Simulation summary

GGA-PBE predicts that Sr7CaTi8O24 [Pm-3m] (+0.5% biaxial strain in the (111) plane) has an effective mass of electrons of 0.58 mₑ.

r2SCAN+rVV10 predicts that SnMgSTe [R3m] (-1% biaxial strain in the (0001) plane) has a strain energy Es of 1.416 meV/atom and an average in-plane stress (σxx + σyy)/2 (tensile > 0) of -0.905 GPa.

PET-OMAD-S+D3(BJ) (machine-learned potential) predicts that ordered CdCl1.5Br0.5 [P-6m2] has an atomic volume of 29 Å³/atom.

GGA-PBEsol predicts that Pt3RhAl4 [R3] has a near-Fermi-level density of states (DOS, window half-width ≈ 0.2 eV) of 0.466 states/eV per atom.

DFT-LDA predicts that HfSiCSn [P3m1] (on the lattice of GeSiCSn) has a near-Fermi-level density of states (DOS, window half-width ≈ 0.4 eV) of 0.450 states/eV per atom.

PET-OMat-S (machine-learned potential) predicts that SnSi4C5 [R3m] (+3% uniaxial strain along [11-20], other dimensions held) has a strain energy Es of 12.06 meV/atom and a σ (uniaxial, tension positive) of 10.76 GPa.

GLLB-SC predicts that Ge2Te5Y2 [P-3m1] (-1.5% uniaxial strain along [1-100]) has an effective mass of electrons of 0.45 mₑ.

SevenNet-0 (machine-learned potential) predicts that IrNi2PdSi4 [Pm] (remark: doubtful: it relaxed to a cell whose proportions differ from the given one's by over 8%) has a lowest optical phonon frequency at Γ (imaginary shown as negative) of 82.12 cm^-1.

HSE06@PBE predicts that Mg7PbSe6Te2 [Amm2] (+2.4% uniaxial strain along [001], other dimensions held) has a theoretical band-gap energy of 2.4 eV.

GGA-PBE predicts that BrGaInSb [P3m1] has a near-Fermi-level density of states (DOS, window half-width ≈ 0.2 eV) of 0.256 states/eV per atom.

rigid-ion Morse (force field) predicts that O4SnZr [Cmmm] has a Hill-averaged shear modulus GH of 115.8 GPa and a Young's modulus E in the Hill approximation of 298.8 GPa.

GGA-PBEsol predicts that ordered Sc0.25Ga0.25Al0.5N [P3m1] has an effective mass of electrons of 0.93 mₑ.

SevenNet-0 (machine-learned potential) gives As2EuPdPt [P4/nmm] (+3% biaxial strain in the (001) plane) an atomic volume of 20 Å³/atom.

PBE+D3(BJ) gives Se8TaTi3 [P-3m1] a lattice constant a of 3.472 angstrom, a unit cell dimension c of 23.70 angstrom, a ρ of 6.418 g cm⁻³, a mean nearest-neighbour distance of 2.554 angstrom, a d_min(Ta–first shell) of 2.600 angstrom and a first-shell Ta bond distance (max.) of 2.600 angstrom.

r2SCAN meta-GGA gives CoNi4Si10 [Immm] a near-Fermi-level density of states (DOS, window half-width ≈ 0.4 eV) of 0.187 states/eV per atom.

GFN1-xTB (tight binding) gives In4Al3P3As4 [R3m] (remark: without LO-TO splitting) a highest phonon wavenumber at q = 0 (without LO–TO splitting) of 421 cm^-1.

optB88-vdW gives ordered MoS0.75Te1.25 [Cm] (-2.4% uniaxial strain along [010]) an effective mass of electrons of 0.68 mₑ.

GGA-PBEsol gives C3GePb3Sn [Pm] (+1% biaxial strain in the (100) plane) an atomic volume of 21 Å³/atom.

PW91 predicts that GeIrPd [P63/mmc] has a ΔHf of -0.1 eV per atom.

GGA-PBE gives 14H-SiC [P3m1] (+3% biaxial strain in the (0001) plane, other dimensions held) a mean nearest-neighbour distance of 1.914 angstrom, a d_min(C–first shell) of 1.912 angstrom and a first-shell C bond distance (max.) of 1.947 angstrom.

GGA-PBEsol gives AgCo [P-6m2] (-3.6% uniaxial strain along [11-20]) a magnetization M of 0.8 Bohr magnetons per atom.

PET-OMat-S (machine-learned potential) predicts that C5PbSi4 [R3m] (-3.6% biaxial strain in the (0001) plane, other dimensions held) has a strain energy Es of 45.70 meV/atom and an average in-plane stress (σxx + σyy)/2 (tensile > 0) of -18.68 GPa.

r2SCAN meta-GGA predicts that orthorhombic lanthanum dititanate [Cmc21] (+3.6% shear strain between [010] and [100]) (remark: doubtful) has a hole eff. mass (directional harmonic avg.) of 4.146 mₑ.

rev-vdW-DF2 predicts that PtSe2Te2V [P2/m] has a ΔHf of -0.4 eV per atom.

GGA-PBEsol gives NbSi6W2 [C222] (+3% uniaxial strain along [100]) a lattice constant a of 4.810 angstrom, a b lattice parameter of 8.008 angstrom, a unit cell dimension c of 6.493 angstrom, a ρ of 8.353 g cm⁻³, a mean nearest-neighbour distance of 2.536 angstrom and a d_min(Si–first shell) of 2.516 angstrom.

PET-OMAD-S+D3(BJ) (machine-learned potential) gives a 2D sheet of Sb2S3 (antimony trisulfide) (+1% biaxial strain in its plane) a strain energy Es of 1.127 meV/atom and an avg. in-plane σ2D (tension > 0) of 0.697 N/m.

SevenNet-0 (machine-learned potential) predicts that ordered Hf0.25Zr0.75O2 [P4/mmm] (at 5 GPa) has an atomic volume of 11 Å³/atom.

GGA-PBEsol gives NiSbTi [F-43m] a single-crystal elastic constant C44 of 63.66 GPa, a Hill-averaged Poisson ratio of 0.304, a longitudinal sound speed in the polycrystalline material of 5.525 km/s, an isotropic aggregate VS of 2.931 km/s and a θD from the mean sound velocity of 380.2 K.

DFT-LDA predicts that Al3CuEr2 [R-3m] (-0.8% uniaxial strain along [0001]) has a lattice constant a of 5.432 angstrom, a unit cell dimension c of 12.58 angstrom, a ρ of 7.426 g cm⁻³, a mean nearest-neighbour distance of 2.767 angstrom, a d_min(Cu–first shell) of 2.618 angstrom and a first-shell Cu bond distance (max.) of 2.618 angstrom.

r2SCAN+rVV10 predicts that Al4C2Ge [R3m] has a near-Fermi-level density of states (DOS, window half-width ≈ 0.2 eV) of 0.223 states/eV per atom.

WC predicts that a 2D sheet of S3TaTeW (remark: doubtful) has a work function Φ of 5.8 eV.

r2SCAN meta-GGA predicts that AsSiV6 [Pm-3] has a near-Fermi-level density of states (DOS, window half-width ≈ 0.2 eV) of 0.949 states/eV per atom.